Simulation summary

DFT (r2SCAN) gives Au<sub>2</sub>Pd<sub>2</sub>Pt (#166) a zz component of the Au electric-field-gradient tensor in its principal axis system of 3.04 ×10²¹ V/m² and an Au quadrupolar asymmetry parameter η<sub>Q</sub> of 0.00.
r2SCAN+U gives AuCoNa<sub>4</sub>O<sub>5</sub> (#63) a zz component of the Au electric-field-gradient tensor in its principal axis system of 20.5 ×10²¹ V/m² and an Au quadrupolar asymmetry parameter η<sub>Q</sub> of 0.51.
DFT (r2SCAN) predicts that Al<sub>8</sub>Pt (#139) has a zz component of the Pt electric-field-gradient tensor in its principal axis system of 1.21 ×10²¹ V/m² and a Pt quadrupolar asymmetry parameter η<sub>Q</sub> of 0.00.
DFT (r2SCAN) gives AlIr<sub>2</sub>LaTi (#119) a zz component of the Ir electric-field-gradient tensor in its principal axis system of -30.8 ×10²¹ V/m², an Ir quadrupolar asymmetry parameter η<sub>Q</sub> of 0.81, an unsigned quadrupole coupling constant (QCC) of Ir of 607 MHz and a highest nuclear quadrupole resonance frequency of iridium of 335 MHz.
DFT (r2SCAN) gives AuZn<sub>3</sub>Zr<sub>4</sub> (#25) a zz component of the Au electric-field-gradient tensor in its principal axis system of 36.6 ×10²¹ V/m², an Au quadrupolar asymmetry parameter η<sub>Q</sub> of 0.21, an unsigned quadrupole coupling constant (QCC) of Au of 484 MHz and a highest nuclear quadrupole resonance frequency of gold of 244 MHz.
DFT (r2SCAN) gives Ca<sub>4</sub>IrZn<sub>3</sub> (#25) a zz component of the Ir electric-field-gradient tensor in its principal axis system of 11.4 ×10²¹ V/m², an Ir quadrupolar asymmetry parameter η<sub>Q</sub> of 0.83, an unsigned quadrupole coupling constant (QCC) of Ir of 224 MHz and a highest nuclear quadrupole resonance frequency of iridium of 124 MHz.
DFT (r2SCAN) predicts that Ca<sub>2</sub>In<sub>2</sub>LaMg<sub>2</sub> (#166) has a zz component of the Ca electric-field-gradient tensor in its principal axis system of -0.55 ×10²¹ V/m², a Ca quadrupolar asymmetry parameter η<sub>Q</sub> of 0.00, an unsigned quadrupole coupling constant (QCC) of Ca of 0.541 MHz, a highest nuclear quadrupole resonance frequency of calcium of 0.116 MHz, a zz component of the La electric-field-gradient tensor in its principal axis system of -0.74 ×10²¹ V/m² and a La quadrupolar asymmetry parameter η<sub>Q</sub> of 0.00.
DFT (r2SCAN) predicts that AuBa<sub>4</sub>Rh (#14) has a zz component of the Au electric-field-gradient tensor in its principal axis system of 11.9 ×10²¹ V/m², an Au quadrupolar asymmetry parameter η<sub>Q</sub> of 0.87, an unsigned quadrupole coupling constant (QCC) of Au of 157 MHz and a highest nuclear quadrupole resonance frequency of gold of 87.8 MHz.
DFT (r2SCAN) predicts that AuBaInSr (#38) has a zz component of the Au electric-field-gradient tensor in its principal axis system of 33.6 ×10²¹ V/m², an Au quadrupolar asymmetry parameter η<sub>Q</sub> of 0.78, an unsigned quadrupole coupling constant (QCC) of Au of 445 MHz and a highest nuclear quadrupole resonance frequency of gold of 244 MHz.
DFT (r2SCAN) gives AuCo<sub>2</sub>Ti (#123) a zz component of the Ti electric-field-gradient tensor in its principal axis system of 0.10 ×10²¹ V/m², an unsigned quadrupole coupling constant (QCC) of Ti of 0.593 MHz, a highest nuclear quadrupole resonance frequency of titanium of 0.127 MHz and a Co quadrupolar asymmetry parameter η<sub>Q</sub> of 0.47.
DFT (r2SCAN) gives Ga<sub>3</sub>PtY<sub>4</sub> (#25) a zz component of the Pt electric-field-gradient tensor in its principal axis system of 23.2 ×10²¹ V/m² and a Pt quadrupolar asymmetry parameter η<sub>Q</sub> of 0.49.
DFT (r2SCAN) gives In<sub>2</sub>Ir<sub>2</sub>RhY<sub>3</sub>Zn (#38) a zz component of the Ir electric-field-gradient tensor in its principal axis system of 25.9 ×10²¹ V/m², an Ir quadrupolar asymmetry parameter η<sub>Q</sub> of 0.15, an unsigned quadrupole coupling constant (QCC) of Ir of 511 MHz and a highest nuclear quadrupole resonance frequency of iridium of 256 MHz.
DFT (r2SCAN) predicts that AgAuSc<sub>3</sub> (#63) has a zz component of the Au electric-field-gradient tensor in its principal axis system of -5.40 ×10²¹ V/m², an Au quadrupolar asymmetry parameter η<sub>Q</sub> of 0.16, an unsigned quadrupole coupling constant (QCC) of Au of 71.4 MHz and a highest nuclear quadrupole resonance frequency of gold of 35.8 MHz.
DFT (r2SCAN) gives AuHfZn (#194) a zz component of the Hf electric-field-gradient tensor in its principal axis system of -0.26 ×10²¹ V/m², a Hf quadrupolar asymmetry parameter η<sub>Q</sub> of 0.18, an unsigned quadrupole coupling constant (QCC) of Hf of 21.5 MHz, a highest nuclear quadrupole resonance frequency of hafnium of 4.60 MHz, a zz component of the Au electric-field-gradient tensor in its principal axis system of -10.9 ×10²¹ V/m² and an Au quadrupolar asymmetry parameter η<sub>Q</sub> of 0.01.
DFT (r2SCAN) predicts that Ir<sub>2</sub>Ru (#71) has a zz component of the Ru electric-field-gradient tensor in its principal axis system of -0.48 ×10²¹ V/m², a Ru quadrupolar asymmetry parameter η<sub>Q</sub> of 0.00, an unsigned quadrupole coupling constant (QCC) of Ru of 5.32 MHz, a highest nuclear quadrupole resonance frequency of ruthenium of 1.59 MHz, a zz component of the Ir electric-field-gradient tensor in its principal axis system of 0.73 ×10²¹ V/m² and an Ir quadrupolar asymmetry parameter η<sub>Q</sub> of 0.28.
DFT (r2SCAN) gives AuGeP (#5) a zz component of the Au electric-field-gradient tensor in its principal axis system of 49.7 ×10²¹ V/m², an Au quadrupolar asymmetry parameter η<sub>Q</sub> of 0.10, an unsigned quadrupole coupling constant (QCC) of Au of 657 MHz and a highest nuclear quadrupole resonance frequency of gold of 329 MHz.
DFT (r2SCAN) gives CuIrS<sub>2</sub> (#12) a zz component of the Ir electric-field-gradient tensor in its principal axis system of 10.1 ×10²¹ V/m² and an Ir quadrupolar asymmetry parameter η<sub>Q</sub> of 0.53.
DFT (r2SCAN) predicts that GaGe<sub>2</sub>Pt<sub>7</sub> (#139) has a zz component of the Ge electric-field-gradient tensor in its principal axis system of 0.20 ×10²¹ V/m².
DFT (r2SCAN) gives AlPtTm (#62) a zz component of the Pt electric-field-gradient tensor in its principal axis system of 33.4 ×10²¹ V/m² and a Pt quadrupolar asymmetry parameter η<sub>Q</sub> of 0.54.
DFT (r2SCAN) gives AuIn<sub>2</sub>Pd<sub>2</sub> (#127) a zz component of the Au electric-field-gradient tensor in its principal axis system of 16.9 ×10²¹ V/m² and an Au quadrupolar asymmetry parameter η<sub>Q</sub> of 0.00.
r2SCAN+rVV10 gives AsHgSb (#160) a zz component of the Hg electric-field-gradient tensor in its principal axis system of -4.57 ×10²¹ V/m², a Hg quadrupolar asymmetry parameter η<sub>Q</sub> of 0.00, an unsigned quadrupole coupling constant (QCC) of Hg of 42.8 MHz and a highest nuclear quadrupole resonance frequency of mercury of 21.4 MHz.
DFT (r2SCAN) predicts that MnNiPtTa (#47) has a zz component of the Pt electric-field-gradient tensor in its principal axis system of -8.13 ×10²¹ V/m² and a Pt quadrupolar asymmetry parameter η<sub>Q</sub> of 0.71.
DFT (r2SCAN) gives Au<sub>2</sub>GaMg<sub>8</sub> (#71) a zz component of the Au electric-field-gradient tensor in its principal axis system of 5.12 ×10²¹ V/m², an Au quadrupolar asymmetry parameter η<sub>Q</sub> of 0.64, an unsigned quadrupole coupling constant (QCC) of Au of 67.7 MHz and a highest nuclear quadrupole resonance frequency of gold of 36.1 MHz.
DFT (r2SCAN) predicts that IrLa<sub>4</sub>Sb (#11) has a zz component of the Ir electric-field-gradient tensor in its principal axis system of 19.3 ×10²¹ V/m², an Ir quadrupolar asymmetry parameter η<sub>Q</sub> of 0.85, an unsigned quadrupole coupling constant (QCC) of Ir of 380 MHz, a highest nuclear quadrupole resonance frequency of iridium of 212 MHz and a Sb quadrupolar asymmetry parameter η<sub>Q</sub> of 0.24.
DFT (r2SCAN) predicts that Au<sub>2</sub>B<sub>2</sub>S<sub>3</sub>Se (#5) has a zz component of the Au electric-field-gradient tensor in its principal axis system of 30.2 ×10²¹ V/m², an Au quadrupolar asymmetry parameter η<sub>Q</sub> of 0.11, an unsigned quadrupole coupling constant (QCC) of Au of 400 MHz, a highest nuclear quadrupole resonance frequency of gold of 200 MHz and a zz component of the B electric-field-gradient tensor in its principal axis system of -0.29 ×10²¹ V/m².
DFT (r2SCAN) gives FeNiPtTa (#47) a zz component of the Pt electric-field-gradient tensor in its principal axis system of -8.52 ×10²¹ V/m² and a Pt quadrupolar asymmetry parameter η<sub>Q</sub> of 0.20.
DFT (r2SCAN) gives Au<sub>2</sub>K<sub>8</sub>OSe (#65) a zz component of the Au electric-field-gradient tensor in its principal axis system of -8.25 ×10²¹ V/m², an Au quadrupolar asymmetry parameter η<sub>Q</sub> of 0.51, an unsigned quadrupole coupling constant (QCC) of Au of 109 MHz and a highest nuclear quadrupole resonance frequency of gold of 56.9 MHz.
DFT (r2SCAN) gives AuCa<sub>8</sub>Mg<sub>2</sub> (#12) a zz component of the Au electric-field-gradient tensor in its principal axis system of -24.0 ×10²¹ V/m² and an Au quadrupolar asymmetry parameter η<sub>Q</sub> of 0.51.
DFT (r2SCAN) predicts that CuGa<sub>2</sub>PtTi<sub>2</sub> (#187) has a zz component of the Pt electric-field-gradient tensor in its principal axis system of 23.0 ×10²¹ V/m² and a Pt quadrupolar asymmetry parameter η<sub>Q</sub> of 0.00.
DFT (r2SCAN) gives AuCuNbZn (#99) a zz component of the Au electric-field-gradient tensor in its principal axis system of -7.07 ×10²¹ V/m², an Au quadrupolar asymmetry parameter η<sub>Q</sub> of 0.00, an unsigned quadrupole coupling constant (QCC) of Au of 93.6 MHz and a highest nuclear quadrupole resonance frequency of gold of 46.8 MHz.
DFT (r2SCAN) gives Ag<sub>6</sub>AuSb (#123) a zz component of the Au electric-field-gradient tensor in its principal axis system of -6.61 ×10²¹ V/m², an Au quadrupolar asymmetry parameter η<sub>Q</sub> of 0.00, an unsigned quadrupole coupling constant (QCC) of Au of 87.5 MHz and a highest nuclear quadrupole resonance frequency of gold of 43.7 MHz.
DFT (r2SCAN) predicts that B<sub>2</sub>Ga<sub>3</sub>Ir<sub>6</sub>Sn<sub>2</sub> (#189) has a zz component of the Ir electric-field-gradient tensor in its principal axis system of -24.8 ×10²¹ V/m², an Ir quadrupolar asymmetry parameter η<sub>Q</sub> of 0.69, an unsigned quadrupole coupling constant (QCC) of Ir of 489 MHz and a highest nuclear quadrupole resonance frequency of iridium of 264 MHz.